| Compound | Symmetry | Functional | Fermi-level density of states [per eV per atom] |
|---|---|---|---|
| Al3Cr2Nb4C3 | C2/c | r2SCAN | 0.34 |
| Sr2MnScO6 | Fm-3m | r2SCAN+U | 0.26 |
| Co9Cr2Ti | R3m | r2SCAN | 0.78 |
| BiPd6Ce | P4/mmm | r2SCAN | 0.48 |
| CuAcLaS4 | P21/m | r2SCAN | 0.093 |
| IrRh15Fe4 | P4/mmm | r2SCAN | 0.87 |
| Mn5CuS8 | F-43m | r2SCAN | 0.42 |
| AuAgF2 | R-3m | r2SCAN | 0.15 |
| CuZr6O | P-1 | r2SCAN | 0.77 |
| W2NbTa8 | C2/m | r2SCAN | 1.00 |
| Al2Zn2MgBa | P-3m1 | r2SCAN | 0.44 |
| RhNiSi | P4/nmm | r2SCAN | 0.65 |
| SrMnIn4 | Cmcm | r2SCAN | 0.40 |
| Ga2PtPdBa | P4/nmm | r2SCAN | 0.54 |
| GaIn2Rh3 | Cmmm | r2SCAN | 0.31 |
| Rh7Sc4Si6 | Im-3m | r2SCAN | 0.47 |
| ZnPt3Ba2 | Pmm2 | r2SCAN | 0.40 |
| YMn4S8 | R-3m | r2SCAN | 0.46 |
| RuFe2Ta | P4mm | r2SCAN | 0.24 |
| BiGa3Au4La2 | P-4m2 | r2SCAN | 0.47 |
| ZnNb3Ti6 | P21/m | r2SCAN | 0.93 |
| RhZrSc2 | P4/mmm | r2SCAN | 0.85 |
| InZn4Pt3Sr2 | P-4m2 | r2SCAN | 0.39 |
| IrLa4TeSe2 | P2/m | r2SCAN+rVV10 | 0.63 |
| ZrPt6Zn | P4/mmm | r2SCAN | 0.66 |
| Zn6NbHf | P4/mmm | r2SCAN | 0.45 |
| BaSn5Te7 | Cmcm | r2SCAN+rVV10 | 0.47 |
| WRh3Zn2 | P4/mmm | r2SCAN | 0.55 |
| Sn3InRh4Ba2 | P-4m2 | r2SCAN | 0.55 |
| ZnMg11Y | C2/m | r2SCAN | 0.36 |
| Ir2MnTa | I4/mmm | r2SCAN | 0.26 |
| NiTaTi | Fmmm | r2SCAN | 1.00 |